At the r²SCAN level, Ni6Y2Ge3 (space group P-62m) shows an energy of formation of -0.5 eV/atom.
At the r²SCAN level, NbScC (space group Pmmn) shows an energy of formation of -0.6 eV/atom.
At the r2SCAN+rVV10 level, BaSrAuAl (space group R3m) shows an energy of formation of -0.5 eV/atom.
According to r²SCAN, K3LiSe2O8 (space group P-3m1) has an energy of formation of -1.5 eV/atom.
At the r²SCAN level, GaPd2Sr3 (space group Pnma) shows an energy of formation of -0.6 eV/atom.
At the r²SCAN level, BiEuO2I (space group P2_1/m) shows an energy of formation of -2.0 eV/atom.
According to r²SCAN, In5Au3Sc2 (space group Cmc2_1) has an energy of formation of -0.5 eV/atom.
At the r2SCAN+U level, PdNiRbF6 (space group C2) shows an energy of formation of -2.1 eV/atom.
According to r²SCAN, YAgZn2 (space group Fm-3m) has an energy of formation of -0.3 eV/atom.
At the r²SCAN level, Fe2MnB4 (space group Immm) shows an energy of formation of -0.3 eV/atom.
At the r²SCAN level, BeV2O6 (space group C2/c) shows an energy of formation of -2.6 eV/atom.
At the r²SCAN level, CdLa2GeO6 (space group R-3) shows an energy of formation of -2.7 eV/atom.
At the r2SCAN+rVV10 level, C9H14N3O10S3Sm (space group P-1) shows an energy of formation of -0.8 eV/atom.
According to r²SCAN, In4CuSr (space group Cmcm) has an energy of formation of -0.3 eV/atom.
According to r²SCAN, Pu3BiNa4S8 (space group R-3m) has an energy of formation of -1.7 eV/atom.
According to r²SCAN, Zn2Au6Mn (space group C2/m) has an energy of formation of -0.2 eV/atom.